Simulation summary

compound & symmetry & case & method & remark & result \\
\hline
rutile MgF2 & P42/mnm & neutral Mg vacancy, under +1.5% of biaxial strain in the (001) plane, 24-atom cell, F-rich & revPBE & doubtful: it includes the strain energy of another functional's geometry & defect formation energy 2.17 eV \\
monoclinic HgZnSnSe2S2 & C2 & - & PBEsol & - & harmonic mean of the directional hole effective masses 0.253 m_0; mixing energy relative to HgZnSnS4 and HgZnSnSe4 in the I-4 structure 1.065 meV per atom \\
tetragonal Mg2CaSn2S5 (100) surface & I4/mmm & 8.0 Å thick layer & PBE & - & surface energy γ 0.33 J/m² \\
trigonal Hf2Si3C5 & P3m1 & N_C (site 5 of 5), 1-in-15 replacement & AM05 & doubtful: the moment doesn't fit the electron count, so bands are partly filled on this k-mesh & net magnetic moment of the simulation cell (spin only) 0.670 μB; maximum local spin moment 0.091 μB \\
4H-carbon (0001) surface & - & 16.5 Å slab, dangling bonds saturated with H & PW91 & - & CBM depth below vacuum 0.91 eV \\
orthorhombic SnSi2Ge3 & Imm2 & - & GLLB-SC & - & effective mass of electrons 0.27 m_0 \\
orthorhombic Ti3Nb2C2N3 & Imm2 & - & PBEsol & - & volume 10.0 Å³ per atom \\
rhombohedral HfZrCN & R3m & - & optB88-vdW & - & D(E) averaged from about 0.4 eV below to about 0.4 eV above EF 0.238 states/eV per atom \\